Computed values

Pt$_{3}$In$_{7}$ (Im-3m), r2SCAN structure by HSE06 + Boltzmann transport with a constant relaxation time (remark: the same calculation in r2SCAN missed its lab check on Hall coefficients for a constant mean free path; the mean Hall coefficient's sign depends on the scattering that is assumed) -> initial slope dρ_H/dB of the ordinary Hall resistivity at 295 K (negative if electron-like) -1.40 ×10⁻¹⁰ m³/C
Y$_{2}$Ir$_{3}$Ge$_{5}$ (Ibam), r2SCAN structure, axes c < a < b by LAK + Boltzmann transport with a constant mean free path (remark: the same calculation in r2SCAN missed its lab check) -> weak-field ordinary Hall coefficient at 295 K with the magnetic field along the a axis 3.06 ×10⁻¹⁰ m³/C, ordinary Hall coefficient for B ∥ b and ω$_{cτ}$ ≪ 1 at 295 K (R$_{H}$ < 0 for electrons) -1.26 ×10⁻¹⁰ m³/C, 295 K low-field ordinary Hall coefficient (B along c, electrons negative, holes positive) 8.51 ×10⁻¹⁰ m³/C, orientationally averaged weak-field ordinary Hall coefficient at 295 K 3.44 ×10⁻¹⁰ m³/C
NiCo$_{2}$S$_{4}$ (Fd-3m), r2SCAN structure by HSE06 + Boltzmann transport with a constant relaxation time (remark: the same calculation in r2SCAN missed its lab check on Hall coefficients for a constant mean free path) -> initial slope dρ_H/dB of the ordinary Hall resistivity at 295 K (negative if electron-like) 0.860 ×10⁻¹⁰ m³/C
NaCl-type ScSb, r2SCAN structure by LAK + Boltzmann transport with a constant mean free path (remark: the same calculation in r2SCAN missed its lab check; without dispersion, so weakly bound layers or chains may lie too far apart; the mean Hall coefficient's sign depends on the scattering that is assumed) -> initial slope dρ_H/dB of the ordinary Hall resistivity at 295 K (negative if electron-like) -5.33 ×10⁻¹⁰ m³/C
Ba$_{3}$CrN$_{3}$ (P6$_{3}$/m), r2SCAN structure by r²SCAN+SOC + Boltzmann transport with a constant relaxation time (remark: the same calculation in r2SCAN missed its lab check on Hall coefficients for a constant mean free path; the structure isn't fully relaxed; a component's sign depends on the scattering that is assumed; so anisotropic that a polycrystal's value can lie far from the mean; numerically unsure, as it hardly conducts in one direction) -> weak-field ordinary Hall coefficient at 295 K with the magnetic field along the a axis 19.4 ×10⁻¹⁰ m³/C, 295 K low-field ordinary Hall coefficient (B along c, electrons negative, holes positive) 521 ×10⁻¹⁰ m³/C, orientationally averaged weak-field ordinary Hall coefficient at 295 K 187 ×10⁻¹⁰ m³/C
LiIrAl$_{2}$ (Fm-3m), r2SCAN structure by r²SCAN + Boltzmann transport with a constant mean free path (remark: this method missed its lab check) -> initial slope dρ_H/dB of the ordinary Hall resistivity at 295 K (negative if electron-like) 0.447 ×10⁻¹⁰ m³/C
Li7Sn2 (Cmmm), r2SCAN structure, axes c < a < b by HSE06 + Boltzmann transport with a constant mean free path (remark: the same calculation in r2SCAN missed its lab check; a component's sign depends on the scattering that is assumed; so anisotropic that a polycrystal's value can lie far from the mean) -> weak-field ordinary Hall coefficient at 295 K with the magnetic field along the a axis -13.0 ×10⁻¹⁰ m³/C, ordinary Hall coefficient for B ∥ b and ω$_{cτ}$ ≪ 1 at 295 K (R$_{H}$ < 0 for electrons) -10.5 ×10⁻¹⁰ m³/C, 295 K low-field ordinary Hall coefficient (B along c, electrons negative, holes positive) -16.5 ×10⁻¹⁰ m³/C, orientationally averaged weak-field ordinary Hall coefficient at 295 K -13.3 ×10⁻¹⁰ m³/C
half-Heusler LiInSn, r2SCAN structure by r²SCAN + Boltzmann transport with a constant mean free path (remark: this method missed its lab check; its Fermi surface is small, so slight doping could change this greatly; the bands' parts of the mean Hall coefficient nearly cancel, so unequal scattering could change even its sign) -> initial slope dρ_H/dB of the ordinary Hall resistivity at 295 K (negative if electron-like) -49.0 ×10⁻¹⁰ m³/C
B2 ZrRu, r2SCAN structure by r²SCAN + Boltzmann transport with a constant mean free path (remark: this method missed its lab check) -> initial slope dρ_H/dB of the ordinary Hall resistivity at 295 K (negative if electron-like) 2.66 ×10⁻¹⁰ m³/C
NiPdSi (P-62m), r2SCAN structure by r²SCAN+SOC + Boltzmann transport with a constant mean free path (remark: the same calculation in r2SCAN missed its lab check; the mean Hall coefficient's sign depends on the scattering that is assumed) -> weak-field ordinary Hall coefficient at 295 K with the magnetic field along the a axis 7.96 ×10⁻¹⁰ m³/C, 295 K low-field ordinary Hall coefficient (B along c, electrons negative, holes positive) -7.12 ×10⁻¹⁰ m³/C, orientationally averaged weak-field ordinary Hall coefficient at 295 K 2.94 ×10⁻¹⁰ m³/C
LaCu$_{2}$Sn$_{2}$ (P4/nmm), r2SCAN structure by PBEsol + Boltzmann transport with a constant relaxation time (remark: the same calculation in r2SCAN missed its lab check on Hall coefficients for a constant mean free path) -> weak-field ordinary Hall coefficient at 295 K with the magnetic field along the a axis 3.06 ×10⁻¹⁰ m³/C, 295 K low-field ordinary Hall coefficient (B along c, electrons negative, holes positive) 2.04 ×10⁻¹⁰ m³/C, orientationally averaged weak-field ordinary Hall coefficient at 295 K 2.72 ×10⁻¹⁰ m³/C
La$_{3}$Pd$_{4}$Si$_{4}$ (Immm), r2SCAN structure, axes a < b < c by HSE06 + Boltzmann transport with a constant relaxation time (remark: the same calculation in r2SCAN missed its lab check on Hall coefficients for a constant mean free path; so anisotropic that a polycrystal's value can lie far from the mean) -> weak-field ordinary Hall coefficient at 295 K with the magnetic field along the a axis 3.61 ×10⁻¹⁰ m³/C, ordinary Hall coefficient for B ∥ b and ω$_{cτ}$ ≪ 1 at 295 K (R$_{H}$ < 0 for electrons) 2.45 ×10⁻¹⁰ m³/C, 295 K low-field ordinary Hall coefficient (B along c, electrons negative, holes positive) -1.99 ×10⁻¹⁰ m³/C, orientationally averaged weak-field ordinary Hall coefficient at 295 K 1.36 ×10⁻¹⁰ m³/C